DFT results

formula	case	method	remark	result
one F atom replacing one O atom in amorphous In-Ga-Zn oxide (In:Ga:Zn atomic ratio 5:1:3)	at an O site originally bonded to Ga at 1.88 Å, In at 2.16 Å, In at 2.18 Å, In at 2.23 Å, Fermi level at the conduction band minimum, against ½F2 and ½O2	HSE06	a learned potential made the glass; not checked against measurements; one site in one model; includes a lasting rearrangement of the glass	defect formation energy E^f[X^q] for q = -1 0.57 eV
Ti(NH) adsorbed on N/Ti-terminated TiN(100)	-	optB88-vdW//rev-vdW-DF2	the same calculation in rev-vdW-DF2 missed its lab check	reaction energy of formation from solid titanium, gaseous NH<sub>3</sub> and gaseous H<sub>2</sub> 0.53 eV
SiH<sub>2</sub>I adsorbed on Ru/Si-terminated CsCl-type RuSi(110)	-	rev-vdW-DF2	this method missed its lab check	E<sub>f</sub> [SiH<sub>4</sub>(g)/HI(g)/H<sub>2</sub>(g) reference] -2.31 eV
O interstitial near the amorphous Al<sub>2</sub>O<sub>3</sub>/amorphous InGaZnO<sub>4</sub> interface	3.9 Å into the amorphous InGaZnO4 from interface 1, bonded to 1 Ga + 2 O at charge +2, bonded to 1 Ga + 2 In at charge -2, Fermi level at the VBM of amorphous InGaZnO4, against O2 molecules	HSE06	one site in one model; its depth differs with its charge; not checked against measurements	E^f (q = +2) -1.01 eV; E^f (q = +1) -0.31 eV
H interstitial near the amorphous Al<sub>2</sub>O<sub>3</sub>/amorphous InGaZn<sub>4</sub>O<sub>7</sub> interface	3.9 Å into the amorphous Al2O3 from interface 1, bonded to 1 O at charge +1, bonded to 2 Al at charge -1, Fermi level at the VBM of amorphous InGaZn4O7, against H2 molecules	HSE06	one site in one model; not checked against measurements	E^f (q = +1) -2.98 eV; E^f (q = 0) 2.56 eV; E^f (q = -1) 4.34 eV
O_i defect in amorphous In-Ga-Zn oxide, cation ratio In:Ga:Zn = 10:1:1	at a site where it rests at charge 0 as a peroxide ion, with O bonded to Ga at 1.86 Å, In at 2.40 Å, and O bonded to Zn at 2.19 Å, In at 2.20 Å, In at 2.22 Å, Fermi level at the conduction band minimum, against ½O2	DD-PBE0	a learned potential made the glass; not checked against measurements, and a related check on crystals missed; one site in one model	defect formation energy E^f[X^q] for q = 0 1.00 eV; defect formation energy E^f[X^q] for q = -2 -1.44 eV
one N atom replacing one O atom in amorphous In-Zn oxide (In:Zn atomic ratio 1:1)	at an O site originally bonded to In at 2.08 Å, In at 2.09 Å, In at 2.26 Å, In at 2.33 Å, Fermi level at the conduction band minimum, against ½N2 and ½O2	HSE06	a learned potential made the glass; not checked against measurements, and a related check on crystals missed; a single hole may be bound too weakly; one site in one model	defect formation energy E^f[X^q] for q = 0 5.19 eV
V_O defect in the interface region of SiO<sub>2</sub> on Si(110)	3.5 Å into the amorphous SiO2 from interface 1, at a site bonded to 2 Si, Fermi level at the VBM of Si, against O2 molecules	HISS	one site in one model; not checked against measurements	E^f (q = +1) 7.66 eV; E^f (q = 0) 6.08 eV
Cu(C<sub>2</sub>H<sub>4</sub>) adsorbed on the Al-terminated θ-CuAl<sub>2</sub>(001) surface	-	rev-vdW-DF2	this method missed its lab check; some starts fell apart, so it may be short-lived	reaction energy of formation from solid copper, gaseous CH<sub>4</sub> and gaseous H<sub>2</sub> 1.75 eV
CCCC adsorbed on NiSi(111) exposing both Ni and Si atoms	-	r²SCAN+rVV10//rev-vdW-DF2	the same calculation in rev-vdW-DF2 missed its lab check	formation energy relative to CH<sub>4</sub>(g) and H<sub>2</sub>(g) 7.87 eV
F on O's site in amorphous In-Zn oxide (In:Zn = 1:3)	at an O site originally bonded to Zn at 1.99 Å, Zn at 2.02 Å, In at 2.13 Å, In at 2.30 Å, Fermi level at the conduction band minimum, against ½F2 and ½O2	HSE06	a learned potential made the glass; not checked against measurements; one site in one model	defect formation energy E^f[X^q] for q = +1 -0.65 eV; defect formation energy E^f[X^q] for q = -1 0.84 eV
atomic Si adsorbed on Si-terminated MnP-type RhSi(011) (axes b < a < c)	-	optB88-vdW//rev-vdW-DF2	the same calculation in rev-vdW-DF2 missed its lab check	formation energy relative to SiH<sub>4</sub>(g) and H<sub>2</sub>(g) -0.47 eV